Calculated properties

compound, symmetry, functional, result
rhombohedral Cu3IrSc4, R-3m, r2SCAN meta-GGA, elastic constant (C11) 177 GPa; elastic constant (C12) 82.5 GPa; elastic constant (C13) 76.5 GPa; elastic constant (C33) 182 GPa; elastic constant (C44) 42.8 GPa; elastic constant (C14) -7.2 GPa
tetragonal SeZr3, I-4, r2SCAN meta-GGA, elastic constant (C16) -0.4 GPa
orthorhombic CeGe2Li, Pnma, r2SCAN meta-GGA, elastic constant (C44) 56.2 GPa; elastic constant (C55) 40.7 GPa; elastic constant (C66) 61.6 GPa
orthorhombic Ga3PtY4, Imm2, r2SCAN meta-GGA, elastic constant (C11) 118 GPa; elastic constant (C12) 68.6 GPa; elastic constant (C13) 48.8 GPa; elastic constant (C22) 115 GPa; elastic constant (C23) 56.1 GPa; elastic constant (C33) 135 GPa